Relaxed structures from a DFT study of interstitial C near the interface of Al2O3 on 4H-SiC(0001)

They can include metastable forms and reference structures, such as a clean host or a free molecule. Learned potentials proposed many of the starting structures, and made any amorphous part.

A periodic cell (Al50C76H4O81Si75, charge +1, net moment 1 μB), relaxed in r2SCAN:
286
Lattice="11.0974 0 0 -0.4268 11.0892 0 0.2194 0.2714 24.2736" pbc="T T T"
C 0.032 0.141 0.244
C 8.123 0.838 0.163
C 10.285 3.093 0.244
C 4.252 4.454 0.205
C 0.394 8.221 0.159
C 5.521 9.656 0.223
C 5.136 1.539 0.334
C 7.281 3.779 0.259
C 6.443 6.688 0.284
C 3.383 7.525 0.254
C 2.55 10.488 0.285
C 2.178 2.352 0.393
C 1.254 5.236 0.36
C 9.415 5.995 0.426
C 8.526 8.949 0.465
Si 6.439 0.291 0.835
Si 8.568 2.547 0.826
Si 4.697 6.202 0.782
Si 1.661 7.017 0.848
Si 0.825 9.93 0.845
Si 8.961 10.716 0.808
Si 0.422 1.857 0.901
Si 5.575 3.288 0.868
Si 7.692 5.474 0.94
Si 9.842 7.733 0.925
Si 6.8 8.43 0.874
Si 3.865 9.22 0.913
Si 3.453 1.087 0.992
Si 2.603 4.066 1.013
Si 10.663 4.755 1.051
C 6.434 0.313 2.744
C 8.568 2.54 2.749
C 4.695 6.237 2.72
C 0.873 9.937 2.748
C 8.999 10.691 2.741
C 3.44 1.068 2.833
C 0.462 1.824 2.792
C 5.571 3.281 2.769
C 7.701 5.489 2.814
C 1.711 6.978 2.756
C 9.844 7.723 2.811
C 6.841 8.45 2.776
C 3.846 9.208 2.784
C 2.584 4.038 2.856
C 10.685 4.755 2.883
Si 1.721 0.568 3.411
Si 9.841 1.319 3.398
Si 6.862 2.042 3.381
Si 3.881 2.801 3.441
Si 8.968 4.25 3.446
Si 5.985 5.008 3.401
Si 3.009 5.77 3.418
Si 0.02 6.494 3.445
Si 8.128 7.221 3.416
Si 5.134 7.953 3.386
Si 2.142 8.702 3.397
Si 10.262 9.454 3.397
Si 7.288 10.18 3.382
Si 4.31 10.918 3.416
Si 0.879 3.528 3.467
C 1.736 0.558 5.302
C 9.847 1.309 5.301
C 6.86 2.039 5.287
C 3.879 2.786 5.322
C 0.889 3.521 5.342
C 8.986 4.253 5.331
C 5.998 5.003 5.298
C 3.016 5.751 5.313
C 0.03 6.481 5.327
C 8.141 7.216 5.308
C 5.149 7.949 5.285
C 2.159 8.691 5.293
C 10.273 9.444 5.292
C 7.291 10.172 5.282
C 4.305 10.91 5.301
Si 6.44 0.312 5.912
Si 3.448 1.054 5.916
Si 0.461 1.791 5.931
Si 8.56 2.529 5.934
Si 5.592 3.276 5.927
Si 2.599 4.02 5.942
Si 10.699 4.752 5.949
Si 7.709 5.491 5.934
Si 4.728 6.23 5.928
Si 1.734 6.971 5.94
Si 9.847 7.718 5.928
Si 6.859 8.447 5.913
Si 3.874 9.179 5.91
Si 0.882 9.919 5.916
Si 8.992 10.669 5.913
C 6.439 0.301 7.801
C 3.457 1.049 7.798
C 0.474 1.786 7.816
C 8.563 2.525 7.826
C 5.602 3.27 7.817
C 2.609 4.008 7.831
C 10.708 4.745 7.834
C 7.724 5.489 7.822
C 4.739 6.218 7.814
C 1.739 6.954 7.829
C 9.856 7.713 7.814
C 6.865 8.439 7.803
C 3.881 9.169 7.797
C 0.895 9.906 7.802
C 8.998 10.662 7.8
Si 8.139 0.792 8.436
Si 5.168 1.542 8.422
Si 2.189 2.28 8.44
Si 10.277 3.01 8.434
Si 3.453 7.439 8.43
Si 8.57 8.936 8.438
Si 5.589 9.662 8.432
Si 2.607 10.409 8.405
Si 10.715 11.141 8.41
Si 7.299 3.776 8.472
Si 4.323 4.493 8.455
Si 1.322 5.225 8.468
Si 9.43 5.994 8.453
Si 6.446 6.715 8.452
Si 0.463 8.185 8.457
C 8.133 0.778 10.341
C 5.174 1.537 10.303
C 10.275 2.991 10.318
C 9.451 6.008 10.333
C 6.456 6.71 10.341
C 3.447 7.414 10.313
C 8.571 8.94 10.326
C 5.582 9.647 10.334
C 2.624 10.401 10.288
C 10.731 11.126 10.29
C 2.211 2.27 10.362
C 7.311 3.783 10.403
C 4.334 4.475 10.355
C 1.329 5.197 10.38
C 0.48 8.179 10.386
Si 6.416 0.283 10.935
Si 3.491 1.018 10.91
Si 0.48 1.766 10.866
Si 8.567 2.502 10.91
Si 10.688 4.73 10.949
Si 4.757 6.212 10.943
Si 3.874 9.123 10.878
Si 0.932 9.918 10.891
Si 9.016 10.653 10.903
Si 5.607 3.242 10.98
Si 2.638 3.996 10.978
Si 7.766 5.537 11.021
Si 1.757 6.912 10.968
Si 9.849 7.729 10.982
Si 6.863 8.43 10.982
H 0.525 1.688 12.351
H 4.721 6.209 12.435
O 10.559 4.668 12.53
O 3.773 9.127 12.528
O 9.17 10.719 12.548
O 6.229 0.299 12.575
O 3.553 0.932 12.617
O 8.513 2.426 12.576
O 5.571 3.075 12.643
O 7.933 5.736 12.649
O 1.859 6.874 12.625
O 6.901 8.347 12.602
O 1.025 9.921 12.565
O 2.81 3.994 12.653
O 9.715 7.932 12.661
Al 4.353 10.648 13.39
Al 8.077 7.368 13.477
Al 9.713 1.048 13.733
Al 3.934 2.77 13.721
Al 9.426 4.017 13.687
Al 2.155 8.406 13.661
Al 10.249 9.47 13.692
Al 6.943 2.255 13.778
Al 1.888 0.203 13.89
Al 2.654 5.362 13.955
O 10.438 2.599 14.154
O 10.768 11.172 14.306
O 8.071 0.872 14.523
O 2.264 1.878 14.539
O 2.836 10.171 14.46
O 7.798 3.696 14.588
O 0.524 8.62 14.599
O 8.53 9.144 14.609
O 5.273 1.817 14.688
O 3.079 7.045 14.671
O 4.012 4.327 14.771
O 5.367 10.058 14.818
O 1.336 4.522 14.97
Al 7.148 10.336 14.95
Al 0.817 2.771 15.082
O 9.817 5.17 15.051
O 7.723 6.818 15.194
Al 8.012 5.084 15.704
Al 4.036 9.548 15.93
Al 0.205 5.498 15.951
Al 8.19 8.268 16.247
Al 5.095 1.375 16.363
Al 4.56 4.39 16.439
Al 2.996 7.144 16.445
Al 0.597 8.612 16.406
O 1.177 6.84 16.488
O 11.068 2.305 16.641
O 2.451 8.923 16.592
O 7.316 9.87 16.687
O 6.354 4.397 16.774
O 9.873 8.11 16.818
O 4.649 7.997 16.87
O 0.441 10.489 16.908
O 3.762 11.061 16.853
O 6.625 1.36 17.232
O 4.259 2.763 17.152
O 8.924 5.01 17.292
O 3.374 5.518 17.266
O 0.393 4.72 17.64
Al 2.119 10.539 17.583
Al 10.159 3.507 17.731
Al 0.299 0.899 17.782
O 7.396 7.45 17.781
Al 6.92 3.048 17.875
O 2.074 1.145 18.144
Al 6.973 10.959 18.161
O 9.387 0.266 18.258
Al 5.749 7.944 18.267
O 8.6 2.838 18.361
Al 1.968 5.175 18.387
Al 8.553 6.272 18.405
O 0.81 8.495 18.446
Al 10.218 8.517 18.498
Al 3.395 2.18 18.579
O 5.719 9.702 18.816
O 10.814 2.374 19.127
O 2.778 9.956 19.112
C 9.511 10.23 19.051
O 2.44 3.573 19.19
O 6.074 3.56 19.438
O 9.729 7.121 19.406
O 4.615 1.21 19.491
Al 9.065 1.6 19.593
O 5.423 6.593 19.587
Al 4.349 10.495 19.635
O 7.283 1.039 19.706
O 1.842 6.363 19.711
Al 1.955 8.391 19.724
O 10.607 10.899 19.671
O 8.42 9.883 19.848
O 8.081 5.468 19.877
Al 1.104 2.808 20.109
Al 6.399 5.181 20.059
Al 5.916 2.084 20.509
O 3.502 8.22 20.572
O 1.64 1.376 20.996
Al 9.429 6.287 20.998
O 0.653 4.137 21.157
Al 4.453 6.957 21.154
O 9.602 1.28 21.316
Al 1.547 5.745 21.403
O 1.407 9.147 21.353
O 4.53 10.381 21.419
Al 11.175 0.247 21.474
Al 8.484 9.265 21.479
O 4.433 2.576 21.648
O 3.468 5.493 21.644
O -0.016 6.838 21.665
O 8.366 7.507 21.84
O 7.182 2.435 21.881
O 6.442 5.251 21.881
O 5.779 7.969 21.907
Al 3.047 9.387 21.999
O 10.079 9.665 22.004
O 9.261 4.73 22.06
O 7.295 10.396 22.131
Al 2.974 1.462 22.165
Al 8.231 1.032 22.451
Al 0.209 8.452 22.464
Al 5.737 9.679 22.539
Al 7.647 4.025 22.585
Al 3.955 4.073 22.656
Al 10.854 4.138 22.737
Al 6.905 6.874 22.656
O 2.776 10.954 23.037
O 0.533 0.699 23.124
O 3.48 8.043 23.078
O 2.6 2.854 23.198
O 1.206 5.241 23.2
H 5.345 1.801 23.514
H 9.678 6.261 23.613

A periodic cell (Al50C76H4O81Si75), relaxed in r2SCAN:
286
Lattice="11.0974 0 0 -0.4268 11.0892 0 0.2194 0.2714 24.2736" pbc="T T T"
C 8.204 0.784 0.103
C 0.102 0.083 0.159
C 10.351 3.079 0.21
C 7.337 3.734 0.206
C 4.321 4.441 0.175
C 6.51 6.649 0.221
C 0.46 8.191 0.182
C 8.698 8.904 0.25
C 5.606 9.617 0.181
C 5.205 1.503 0.317
C 2.274 2.322 0.317
C 3.457 7.506 0.294
C 2.633 10.457 0.313
C 1.325 5.229 0.38
C 9.486 5.969 0.42
Si 6.518 0.25 0.8
Si 0.502 1.825 0.801
Si 8.632 2.51 0.778
Si 5.636 3.265 0.845
Si 4.768 6.184 0.773
Si 6.916 8.393 0.788
Si 0.896 9.89 0.838
Si 9.044 10.678 0.805
Si 7.754 5.438 0.897
Si 1.726 7.009 0.865
Si 3.953 9.194 0.925
Si 3.518 1.06 0.993
Si 2.672 4.042 0.974
Si 9.939 7.691 0.975
Si 10.734 4.732 1.052
C 6.495 0.287 2.72
C 0.522 1.789 2.724
C 8.622 2.512 2.713
C 5.626 3.26 2.749
C 4.759 6.217 2.71
C 6.927 8.429 2.71
C 0.931 9.919 2.746
C 9.056 10.661 2.72
C 3.502 1.051 2.829
C 2.643 4.011 2.828
C 7.753 5.462 2.784
C 1.769 6.96 2.772
C 9.902 7.697 2.832
C 3.917 9.193 2.79
C 10.738 4.732 2.879
Si 1.776 0.548 3.397
Si 9.898 1.294 3.364
Si 6.916 2.018 3.36
Si 3.935 2.783 3.432
Si 0.934 3.496 3.436
Si 9.016 4.224 3.425
Si 6.04 4.988 3.388
Si 3.066 5.749 3.407
Si 8.181 7.195 3.401
Si 5.209 7.937 3.365
Si 2.204 8.686 3.401
Si 10.322 9.434 3.4
Si 7.346 10.154 3.361
Si 4.37 10.9 3.414
Si 0.08 6.47 3.456
C 1.775 0.548 5.291
C 9.889 1.294 5.275
C 6.899 2.022 5.271
C 3.919 2.772 5.314
C 0.929 3.498 5.318
C 9.022 4.237 5.313
C 6.037 4.989 5.288
C 3.059 5.734 5.303
C 0.073 6.464 5.332
C 8.174 7.202 5.297
C 5.195 7.94 5.274
C 2.203 8.682 5.298
C 10.315 9.431 5.292
C 7.33 10.155 5.268
C 4.345 10.9 5.3
Si 6.478 0.297 5.91
Si 3.484 1.041 5.92
Si 0.495 1.775 5.925
Si 8.597 2.514 5.92
Si 5.629 3.263 5.92
Si 2.635 4.005 5.933
Si 10.736 4.732 5.937
Si 7.744 5.478 5.925
Si 4.766 6.222 5.925
Si 1.78 6.958 5.941
Si 9.882 7.703 5.924
Si 6.896 8.435 5.917
Si 3.915 9.172 5.92
Si 0.923 9.912 5.923
Si 9.031 10.658 5.908
C 6.459 0.294 7.799
C 3.475 1.041 7.804
C 0.491 1.773 7.81
C 8.583 2.515 7.814
C 5.623 3.266 7.809
C 2.627 4.001 7.82
C 10.73 4.732 7.821
C 7.747 5.482 7.81
C 4.76 6.221 7.818
C 1.773 6.949 7.827
C 9.876 7.704 7.803
C 6.883 8.436 7.809
C 3.903 9.172 7.817
C 0.919 9.903 7.809
C 9.02 10.658 7.797
Si 8.153 0.786 8.439
Si 5.187 1.537 8.425
Si 2.2 2.274 8.441
Si 10.294 2.999 8.433
Si 4.338 4.493 8.446
Si 9.451 5.983 8.445
Si 0.485 8.177 8.448
Si 8.59 8.932 8.438
Si 2.62 10.409 8.447
Si 10.733 11.132 8.431
Si 7.32 3.772 8.463
Si 1.339 5.222 8.459
Si 6.47 6.707 8.459
Si 3.478 7.449 8.459
Si 5.607 9.663 8.464
C 8.123 0.779 10.338
C 5.175 1.548 10.298
C 10.274 2.985 10.315
C 4.329 4.487 10.346
C 9.46 5.997 10.319
C 6.47 6.703 10.348
C 0.487 8.164 10.344
C 8.579 8.938 10.317
C 2.61 10.418 10.35
C 10.73 11.118 10.318
C 2.197 2.279 10.35
C 7.317 3.79 10.389
C 1.328 5.204 10.367
C 3.462 7.445 10.361
C 5.589 9.66 10.379
Si 3.482 1.057 10.945
Si 0.476 1.763 10.904
Si 8.56 2.498 10.901
Si 2.622 4.001 10.949
Si 0.908 9.884 10.949
Si 9.002 10.654 10.914
Si 6.406 0.303 10.988
Si 5.608 3.259 10.95
Si 10.689 4.721 10.952
Si 7.788 5.537 11.039
Si 4.767 6.218 10.956
Si 1.754 6.92 10.966
Si 9.861 7.72 10.959
Si 6.879 8.424 11.001
Si 3.879 9.169 10.971
H 0.495 1.726 12.382
H 4.735 6.189 12.449
O 10.562 4.635 12.536
O 6.184 0.402 12.629
O 3.593 1.134 12.618
O 8.44 2.425 12.566
O 5.559 3.157 12.628
O 2.749 4.01 12.63
O 1.825 6.875 12.63
O 9.75 7.892 12.611
O 6.918 8.293 12.599
O 3.748 9.275 12.623
O 0.879 9.697 12.599
O 9.081 10.734 12.553
O 8.004 5.694 12.675
Al 4.241 10.869 13.517
Al 3.916 2.839 13.595
Al 8.112 7.429 13.56
Al 6.871 2.305 13.717
Al 9.307 4.105 13.659
Al 2.017 8.496 13.663
Al 10.172 9.434 13.684
Al 9.542 1.046 13.772
Al 2.538 5.417 13.926
O 10.281 2.627 14.199
O 10.482 11.131 14.432
O 7.925 1.011 14.612
O 7.672 3.748 14.565
O 8.719 8.89 14.619
O 2.693 10.167 14.595
O 4.995 1.826 14.66
O 2.887 7.082 14.716
O 2.037 1.741 14.827
O 3.855 4.33 14.765
O 0.462 8.731 14.758
Al 1.113 11.106 14.84
O 1.217 4.58 14.937
O 9.69 5.244 15.048
Al 0.689 2.836 15.068
O 5.151 10.368 15.12
O 7.56 6.836 15.223
Al 7.813 5.134 15.686
Al 6.617 11.178 15.784
Al 0.082 5.525 15.927
Al 3.803 9.617 16.061
Al 8.137 8.389 16.218
Al 4.609 1.416 16.338
Al 4.326 4.351 16.464
Al 2.853 7.161 16.473
O 0.976 6.871 16.625
Al 0.37 8.583 16.562
O 0.634 10.726 16.605
O 11.027 2.408 16.694
O 6.119 4.356 16.694
O 2.279 8.864 16.809
O 6.294 1.359 16.876
O 4.509 8.017 16.854
O 7.369 10.021 16.878
O 3.381 11.107 17.028
O 9.718 8.47 17.14
O 3.926 2.763 17.288
O 8.704 5.021 17.287
O 3.199 5.548 17.258
Al 0.143 0.874 17.485
Al 6.802 2.941 17.6
O 0.194 4.767 17.583
Al 9.891 3.602 17.664
O 7.291 7.446 17.708
O 8.468 2.507 17.828
Al 1.895 10.354 17.875
Al 5.635 7.801 18.211
Al 1.756 5.245 18.334
Al 8.581 6.41 18.357
O 9.996 0.231 18.501
O 1.66 0.971 18.649
O 0.591 9.066 18.623
Al 7.186 10.33 18.662
Al 3.257 2.152 18.904
O 5.595 9.498 18.893
Al 9.915 8.916 18.996
O 2.189 3.637 19.112
O 10.252 2.969 19.316
O 6.231 3.469 19.3
O 2.77 9.933 19.306
O 4.791 1.193 19.403
Al 9.098 1.541 19.363
O 9.842 7.127 19.363
O 7.397 0.83 19.543
O 5.372 6.463 19.51
O 8.207 9.261 19.577
Al 4.354 10.501 19.65
O 1.682 6.473 19.662
O 8.122 5.486 19.788
Al 1.81 8.413 19.849
Al 6.465 5.101 19.948
Al 0.735 3.044 19.999
C 1.316 1.176 20.201
Al 6.102 2.034 20.382
O 2.66 1.384 20.633
O 3.38 8.111 20.659
Al 9.454 6.247 20.916
O 10.191 9.507 20.914
O 9.614 1.047 21.128
Al 4.46 6.891 21.058
O 0.666 4.251 21.22
Al 10.716 11.2 21.308
Al 1.549 5.83 21.425
Al 8.49 9.142 21.392
O 4.52 10.36 21.43
O 1.381 9.128 21.517
O 4.751 2.635 21.631
O 3.467 5.461 21.581
O 7.36 2.35 21.743
O -0.052 6.84 21.722
O 8.297 7.362 21.693
O 6.438 5.135 21.791
O 5.758 7.885 21.847
O 9.263 4.715 22.034
O 7.272 10.343 21.951
Al 3.038 9.337 22.058
Al 3.49 1.412 22.171
Al 8.332 0.918 22.357
Al 7.691 3.951 22.513
Al -0.005 8.517 22.497
Al 5.758 9.6 22.489
Al 4.076 4.092 22.596
Al 6.901 6.775 22.569
Al 10.857 4.259 22.758
O 0.442 0.356 22.982
O 2.786 2.757 23.117
O 3.564 8.055 23.142
O 9.368 9.137 23.104
O 2.869 10.942 23.086
O 1.276 5.268 23.226
H 5.465 1.794 23.496
H 9.747 6.296 23.606

A periodic cell (Al50C76H4O81Si75), relaxed in r2SCAN:
286
Lattice="11.0974 0 0 -0.4268 11.0892 0 0.2194 0.2714 24.2736" pbc="T T T"
C 8.201 0.777 0.087
C 4.312 4.406 0.098
C 0.148 0.106 0.156
C 10.343 3.068 0.214
C 7.334 3.721 0.209
C 6.514 6.635 0.218
C 0.459 8.171 0.178
C 8.714 8.906 0.235
C 5.611 9.593 0.182
C 5.204 1.483 0.277
C 2.289 2.295 0.299
C 3.46 7.472 0.283
C 2.631 10.402 0.343
C 1.315 5.206 0.37
C 9.482 5.956 0.418
Si 4.768 6.151 0.747
Si 6.51 0.234 0.783
Si 0.503 1.849 0.825
Si 8.623 2.5 0.779
Si 5.623 3.243 0.809
Si 6.921 8.377 0.782
Si 9.046 10.677 0.766
Si 2.683 4.029 0.939
Si 7.751 5.424 0.897
Si 1.729 6.983 0.86
Si 3.962 9.155 0.927
Si 0.905 9.851 0.854
Si 3.542 1.03 0.974
Si 9.938 7.677 0.971
Si 10.731 4.723 1.055
C 6.491 0.277 2.705
C 0.525 1.783 2.726
C 8.619 2.501 2.711
C 5.619 3.244 2.726
C 4.759 6.195 2.694
C 6.932 8.416 2.704
C 0.92 9.906 2.748
C 9.067 10.66 2.691
C 3.501 1.034 2.814
C 2.645 3.996 2.802
C 7.751 5.448 2.783
C 1.768 6.945 2.766
C 9.899 7.686 2.827
C 3.918 9.172 2.789
C 10.735 4.721 2.88
Si 7.346 10.146 3.346
Si 1.779 0.537 3.395
Si 9.895 1.288 3.363
Si 6.909 2.008 3.352
Si 3.934 2.768 3.421
Si 0.939 3.493 3.434
Si 9.013 4.213 3.428
Si 6.036 4.969 3.38
Si 3.067 5.732 3.398
Si 8.18 7.181 3.402
Si 5.21 7.917 3.36
Si 2.204 8.668 3.401
Si 10.315 9.423 3.399
Si 4.369 10.884 3.409
Si 0.078 6.46 3.455
C 1.774 0.537 5.286
C 9.888 1.286 5.271
C 6.895 2.013 5.265
C 3.917 2.76 5.306
C 0.931 3.49 5.315
C 9.02 4.227 5.314
C 6.034 4.975 5.283
C 3.059 5.722 5.296
C 0.071 6.456 5.33
C 8.172 7.19 5.296
C 5.195 7.925 5.27
C 2.2 8.671 5.295
C 10.309 9.422 5.288
C 7.331 10.147 5.257
C 4.344 10.888 5.294
Si 6.476 0.288 5.909
Si 3.484 1.031 5.92
Si 0.496 1.766 5.923
Si 8.592 2.505 5.922
Si 5.625 3.252 5.922
Si 2.637 3.994 5.935
Si 10.735 4.724 5.938
Si 7.74 5.466 5.927
Si 4.765 6.207 5.928
Si 1.779 6.947 5.942
Si 9.879 7.694 5.926
Si 6.894 8.426 5.916
Si 3.914 9.159 5.92
Si 0.92 9.902 5.922
Si 9.028 10.65 5.908
C 6.456 0.286 7.798
C 3.473 1.033 7.805
C 0.49 1.766 7.807
C 8.579 2.507 7.815
C 5.618 3.257 7.813
C 2.628 3.993 7.823
C 10.731 4.725 7.82
C 7.743 5.472 7.812
C 4.758 6.209 7.823
C 1.774 6.94 7.828
C 9.874 7.697 7.802
C 6.88 8.429 7.81
C 3.902 9.163 7.816
C 0.917 9.895 7.805
C 9.016 10.651 7.795
Si 8.148 0.777 8.442
Si 5.184 1.53 8.435
Si 2.199 2.267 8.446
Si 10.292 2.993 8.432
Si 9.449 5.975 8.446
Si 0.485 8.168 8.45
Si 8.587 8.925 8.44
Si 2.618 10.399 8.448
Si 10.731 11.125 8.43
Si 7.312 3.764 8.474
Si 4.337 4.481 8.463
Si 1.341 5.214 8.466
Si 6.468 6.699 8.464
Si 3.478 7.441 8.467
Si 5.603 9.657 8.471
C 8.118 0.772 10.341
C 5.169 1.541 10.309
C 10.273 2.983 10.31
C 9.459 5.992 10.319
C 0.486 8.158 10.344
C 8.578 8.934 10.318
C 2.606 10.409 10.348
C 10.727 11.114 10.315
C 2.193 2.275 10.355
C 7.307 3.782 10.403
C 4.327 4.476 10.37
C 1.331 5.199 10.373
C 6.469 6.696 10.354
C 3.463 7.441 10.368
C 5.584 9.655 10.389
Si 3.475 1.047 10.95
Si 0.471 1.759 10.902
Si 8.56 2.494 10.894
Si 0.905 9.879 10.949
Si 9 10.652 10.919
Si 6.398 0.298 11.006
Si 5.598 3.242 11.003
Si 2.62 3.993 10.978
Si 10.691 4.719 10.952
Si 7.789 5.531 11.046
Si 4.766 6.212 10.969
Si 1.756 6.916 10.976
Si 9.862 7.716 10.961
Si 6.878 8.42 11.003
Si 3.873 9.168 10.995
H 0.476 1.727 12.38
O 10.57 4.641 12.536
H 4.738 6.19 12.462
O 6.176 0.408 12.645
O 3.559 1.109 12.616
O 8.459 2.417 12.557
O 1.835 6.881 12.639
O 9.757 7.896 12.611
O 6.924 8.293 12.599
O 3.726 9.282 12.645
O 0.875 9.7 12.598
O 9.089 10.741 12.557
O 5.555 3.114 12.674
O 2.724 3.999 12.661
O 8.021 5.693 12.681
Al 8.129 7.453 13.563
Al 4.237 10.919 13.585
Al 6.917 2.33 13.676
Al 3.713 2.723 13.734
Al 9.312 4.151 13.668
Al 2.042 8.512 13.667
Al 10.203 9.447 13.687
Al 9.548 1.064 13.769
Al 2.551 5.421 13.949
O 10.267 2.655 14.213
O 10.513 11.166 14.416
O 7.919 1.027 14.603
O 7.688 3.764 14.557
O 8.737 8.914 14.615
O 2.696 10.207 14.616
O 2.056 1.837 14.721
O 2.9 7.09 14.73
O 4.822 1.707 14.753
O 3.806 4.288 14.835
O 0.478 8.729 14.762
Al 1.142 11.165 14.829
O 1.198 4.622 14.934
Al 0.677 2.886 15.06
O 9.687 5.281 15.063
O 5.182 10.308 15.119
O 7.561 6.868 15.219
Al 7.78 5.163 15.681
Al 6.598 11.189 15.772
Al 0.085 5.577 15.928
Al 3.819 9.651 16.091
Al 8.137 8.415 16.211
Al 4.588 1.491 16.514
Al 4.345 4.385 16.517
Al 2.868 7.196 16.487
O 6.159 4.417 16.628
Al 0.4 8.621 16.573
O 0.673 10.776 16.58
O 11.085 2.416 16.689
O 0.991 6.898 16.653
O 2.292 8.898 16.834
O 6.315 1.388 16.867
O 4.514 8.032 16.878
O 7.371 10.042 16.875
O 9.724 8.498 17.122
O 3.409 11.12 17.076
O 8.68 5.008 17.294
O 3.209 5.591 17.285
Al 0.143 0.871 17.487
O 4.073 2.879 17.515
Al 6.893 2.984 17.486
Al 9.909 3.614 17.609
O 0.2 4.783 17.571
O 8.541 2.454 17.678
O 7.283 7.46 17.71
Al 1.907 10.434 17.911
Al 5.628 7.807 18.235
Al 1.75 5.29 18.333
Al 8.544 6.398 18.363
O 9.99 0.234 18.517
O 0.577 9.077 18.61
O 1.532 0.892 18.691
Al 7.18 10.336 18.653
O 5.592 9.51 18.919
Al 9.904 8.898 18.958
O 6.449 3.457 19.187
O 2.198 3.724 19.189
Al 9.088 1.576 19.282
O 10.196 3.026 19.296
O 9.82 7.122 19.352
O 2.742 9.968 19.353
O 7.44 0.852 19.516
O 4.849 1.166 19.513
Al 3.614 2.56 19.472
O 5.353 6.427 19.514
O 8.206 9.263 19.569
O 1.622 6.505 19.66
Al 4.34 10.492 19.717
O 8.079 5.525 19.813
Al 1.803 8.421 19.82
Al 0.704 3.076 19.939
Al 6.433 5.054 19.961
C 1.24 1.191 20.098
Al 6.18 2.066 20.284
O 3.385 8.101 20.605
O 2.573 1.417 20.703
Al 9.417 6.243 20.907
O 10.183 9.522 20.906
O 4.611 3.21 20.958
O 9.551 1.102 21.149
Al 4.44 6.883 21.055
O 0.628 4.229 21.226
Al 10.606 11.232 21.161
Al 1.5 5.835 21.408
Al 8.48 9.142 21.374
O 1.378 9.08 21.517
O 4.513 10.262 21.47
O 3.355 5.552 21.611
O 11.001 6.82 21.728
O 8.311 7.383 21.729
O 7.215 2.336 21.785
O 6.451 5.144 21.807
O 5.758 7.854 21.843
O 7.257 10.329 21.945
O 9.225 4.696 22.033
Al 3.054 9.269 22.032
Al 8.248 0.917 22.346
Al 2.348 1.098 22.428
Al 3.998 4.086 22.434
Al 7.652 3.95 22.523
Al -0.009 8.485 22.484
Al 5.753 9.563 22.494
Al 6.905 6.764 22.565
Al 10.818 4.258 22.755
O 0.65 0.565 22.858
O 2.794 2.692 23.067
O 3.567 8.008 23.132
O 9.403 9.201 23.09
O 2.781 10.806 23.117
O 1.232 5.252 23.227
H 5.352 1.727 23.455
H 9.74 6.283 23.604
